{"formula": "single gas-phase pair of neutral O and Cu atoms", "case": "lowest electronic state found, spin-unrestricted", "xc": "scalar-relativistic r2SCAN", "expectation value of S² at a separation of 1.5 Å": 0.76}
{"formula": "clean amorphous InGaZnO4 surface", "case": "C atom (bonded to O and Co; C-O 1.16 Å, C-Co 1.72 Å) of intact adsorbed dicobalt hexacarbonyl tert-butylacetylene, coverage 0.86 per nm²", "xc": "PBEsol ΔSCF on r2SCAN+rVV10 geometries", "remark": "not checked against measurements; one small patch, and a learned potential made the glass; less sure, as electrons probably drifted into a level that the hole pulls down", "core-level C 1s binding-energy shift (relative to C bonded to O and Co in gaseous CCTBA) [eV]": -0.19}